Computed values

When a surface O atom (bonded to 2 Ti, and to Hf of the adsorbate; level with the adsorbate-free surface's top heavy atom; one of 2 alike) beside the adsorbed product of the step HfCl3* → HfCl2* + Cl* (earlier: HfCl4 dissociates at its bond to Cl) on bare TiO₂ anatase (101) surface (coverage 0.86 per nm²) is calculated with HSE06 ΔSCF on r²SCAN+rVV10 geometries (remark: its lab check passed, but had no case like this; the product may have lower forms), the binding energy Eb of the oxygen 1s level with respect to the vacuum level of the surface without adsorbates (calibrated to one measured line) is 536.15 eV and the ΔEB(O 1s) relative to the substrate line is 0.50 eV.
When the reaction SiH3SiH2SiH2* → SiH3SiH2* + SiH2* on Si-terminated PtSi(011) (axes b < a < c) is calculated with rev-vdW-DF2 (remark: not checked against measurements), the energy change of the surface reaction, each species adsorbed on its own is -0.48 eV.
We ran GGA-PBEsol on the nonpolar Pbcn phase of HfO₂ with 3.12% cation-site Al and 1.56% anion-site F substitution (stress-free, one quasi-random Hf31AlO63F cell) (remark: not checked against measurements) and found that its relative energy with respect to the ferroelectric Pca2_1 phase is 50.0 meV per formula unit.
We ran HSE on N substituting for the C atom at a dangling-bond site (three Si back bonds) near the interface between SiO₂ and the polar faces of 4H-SiC (1.0 Å into the 4H-SiC from interface 2, the C face, (000-1), of 4H-SiC against SiO2) (remark: one site in one model) and found that its net spin magnetic moment in charge state 0 is 0.00 μB, its N–Si bond length, the shortest bond of the N atom, in charge state 0 is 1.77 Å and its IAO-based partial atomic charge on N at total charge 0 is -1.04 e.
When a C atom (bonded to 2 H, N and C; one of 2 alike) of intact adsorbed trimethyl(pyrrolidino)silane on amorphous HfO₂ with 6.7 OH groups/nm² (coverage 0.84 per nm²) is calculated with PBEsol ΔSCF on r²SCAN+rVV10 geometries (remark: not checked against measurements; one small patch, and a learned potential made the glass), the core-level C 1s binding-energy shift (relative to C bonded to 2 H, N and C in gaseous SiMe3(NC4H8)) is -1.19 eV.
When BH₃/Ir(211) is calculated with r²SCAN+rVV10//rev-vdW-DF2 (remark: the same calculation in rev-vdW-DF2 missed its lab check on binding energies; some starts fell apart, so it may be short-lived), the harmonic ΔG_ads at 200 °C, 10 Pa is -1.67 eV, the harmonic ΔG_ads at 300 °C, 10 Pa is -1.43 eV and the harmonic ΔG_ads at 400 °C, 10 Pa is -1.19 eV.
We ran r²SCAN+rVV10 on the reaction SiH2* → Si* + H2(g) (elimination from an adsorbed fragment; the group's H leaves with one of its own H atoms) bridging the two atoms of one dimer (Si and Si) on otherwise H-covered Si(001)-2×1 (2.36 nm² cell) and found that its zero-point correction to the activation barrier is -0.13 eV and its ΔZPE of reaction (to separated products) is -0.15 eV.
When the aqueous cleavage of the Si-N bond of Si(NH2)3-N(SiH3)2 (a cluster model of silicon nitride) by acetic acid (3 further explicit waters, etchant at 1 mol/L, associative path) is calculated with ωB97M-V/SMD//B3LYP-D4 (remark: this method missed its lab check), the electronic energy ΔE of the third reaction intermediate (adduct) measured from the separated reactants is -97.4 kJ/mol, the electronic energy of the fourth transition state (Si–N bond breaking) with respect to the isolated reactants is -16.2 kJ/mol and the electronic energy of the post-reactive complex measured from the reactants at infinite separation is -107.9 kJ/mol.